| Formula | Symmetry | Case | Theory | Result |
|---|---|---|---|---|
| Cs2NaGaBr6 | Fm-3m | on the lattice of Cs2NaInBr6 | DD-RSH-CAM | computed smallest direct gap 4.097 eV |
| As2SeO6 | Ccce | - | HSE12s | computed smallest direct gap 2.666 eV; median energy of the optical transitions 6.555 eV |
| MgHg3S4 | R3m | +2.4% biaxial strain in the (0001) plane | HSE06 | computed smallest direct gap 0.882 eV; energy relative to the unstrained cell 9.159 meV/atom; mean in-plane stress, positive in tension 2.433 GPa |
| Cu<sub>2</sub>CdSiSe<sub>3</sub>Te | Cm, #8 | - | LMBJ | computed smallest direct gap 1.038 eV |
| PtZr<sub>3</sub>S<sub>6</sub>Se<sub>2</sub> | R-3m, #166 | +1.6% uniaxial strain along [0001], other dimensions held | r2SCAN50 | computed smallest direct gap 3.550 eV |
| C8H8I4 | P21/c | +2% uniaxial strain along [010] | HSE06+D3(BJ) | computed smallest direct gap 3.583 eV; hole mass (harmonic mean over directions) 1.257 m_e |
| RbKNaAs | P6<sub>3</sub>mc, #186 | on the lattice of RbKNaSb | HSEsol | computed smallest direct gap 0.366 eV; median energy of the optical transitions 2.381 eV |
| Li<sub>4</sub>SiGeS<sub>6</sub> | Cm, #8 | +3% biaxial strain in the (001) plane, other dimensions held | HSE06 | computed smallest direct gap 2.402 eV; energy relative to the unstrained cell 8.901 meV/atom; mean in-plane stress, positive in tension 2.340 GPa |
| AgAlSnTe<sub>4</sub> | I-4, #82 | - | BEEF-vdW | computed smallest direct gap 0.780 eV |
| C2As2F12N2Te4 | P21/c | at 1 GPa | r2SCAN0 | computed smallest direct gap 2.940 eV |
| KNaSr<sub>2</sub>Cl<sub>6</sub> | R3, #146 | -0.8% biaxial strain in the (10-10) plane | mBJ | computed smallest direct gap 8.083 eV |
| In3AlP3As | Pmm2 | on the lattice of Ga3AlP3As | HSE06 | computed smallest direct gap 2.020 eV |